- SrO₂ (Cmcm): GW (G0W0 from HSE06) computed widest gap near the Fermi level 5.696 eV, computed gap between filled and empty levels 5.696 eV
- Rb₂Se₅ (C2/m), neutral Rb vacancy, calculated in a cell of 28 atoms: DFT-HSE06 computed widest gap near the Fermi level 1.639 eV, computed gap between filled and empty levels 0.000 eV
- TaBiSn₂O₆ (R3), Al incorporated on the Sn sublattice (site 2 of 2), 1/8 substitution: r2SCAN+rVV10 computed widest gap near the Fermi level 2.190 eV, computed gap between filled and empty levels 0.000 eV
- AlScLu₂O₆ (R3), Pb incorporated on the Sc sublattice, 1/4 substitution: r2SCAN+rVV10 computed widest gap near the Fermi level 2.407 eV, computed gap between filled and empty levels 0.338 eV
- Co₃Se₄O₁₀Cl₂ (C2/m), Cu incorporated on the Co sublattice (site 2 of 2), 1/6 substitution: DFT-HSE06 (remark: doubtful) computed widest gap near the Fermi level 2.865 eV
- ordered Hf₀.₅Zr₀.₅SSe, Bi incorporated on the Zr sublattice in a sheet, doped with 25% bismuth: mBEEF computed widest gap near the Fermi level 1.586 eV, computed gap between filled and empty levels 0.000 eV
- scheelite NbYO₄: GW (G0W0 from r2SCAN) computed widest gap near the Fermi level 5.887 eV, computed gap between filled and empty levels 5.887 eV; vs lab value: NbYO4 (C2/c): optical gap = 4.3 eV (luminescence excitation spectrum)
- Al4As3Sb (I212121), neutral H interstitial, 32-atom cell: DFT-r2SCAN (remark: doubtful) computed widest gap near the Fermi level 0.692 eV
- Sn₃Ag₂Se₈ (C2/m), neutral Ag vacancy, calculated in a cell of 26 atoms: DFT-HSE06 computed widest gap near the Fermi level 0.400 eV, computed gap between filled and empty levels 0.000 eV
- Al₇SiP₆As₂ (P1), close dopant pair: LAK computed widest gap near the Fermi level 1.998 eV, computed gap between filled and empty levels 0.000 eV
- Al₂In₅SiSb₆ (P1), middle dopant pair: SCAN+rVV10 computed widest gap near the Fermi level 0.312 eV, computed gap between filled and empty levels 0.000 eV
- AgLaSrSTe₂ (Cmcm), As incorporated on the Te sublattice, 1/12 substitution: DFT-HSE06 (remark: doubtful: a missing or small moment may come from starting with too little spin, or none) computed widest gap near the Fermi level 1.360 eV
- La4MnOSe6 (P63mc), S substituting for Se (5-fold site), 1 in 12: HSEsol computed widest gap near the Fermi level 2.490 eV, computed gap between filled and empty levels 2.490 eV, net spin moment of the cell 10 μB, largest spin moment on one atom 4.445 μB
- WCaO₄ (C2/c), Sb incorporated on the W sublattice, 1/4 substitution: DFT-HSE06 computed widest gap near the Fermi level 4.705 eV, computed gap between filled and empty levels 0.097 eV, net spin moment of the cell 1 μB, largest spin moment on one atom 0.294 μB
- GeSi₈C (Cm): HISS computed widest gap near the Fermi level 0.631 eV, computed gap between filled and empty levels 0.631 eV
- CsH6AsC2Se2 (C2/c), neutral Cs vacancy, 48-atom cell: DFT-HSE06 computed widest gap near the Fermi level 3.143 eV, net spin moment of the cell 1 μB